Simulation summary

formula & case & functional & remark & QCC C_Q for In-115 [MHz] \\
\hline
low-density a-InGaZnO₄ model with ρ = 5.53 g·cm⁻³ & In atom (bonded to 5 O at 2.07 to 2.20 Å), quenched structure 5, no defects & r2SCAN with semicore states & such values missed their lab check, which had only other elements; a learned potential made the glass & 189 \\